* CuAl (001) [C2/m] deposited on Li2O (111) [Fm-3m]: r2SCAN+rVV10 (remark: this method failed a lab check: work of separation) ideal work of separation (W_sep) 0.913 J m⁻²
* Fdd2 Ba3P4(110) on I4/mcm TlSe(211): r2SCAN+rVV10 ideal work of separation (W_sep) 0.890 J m⁻², shortest nearest-neighbour distance across the interface 2.25 Å, interface dipole (ID) -1.56 eV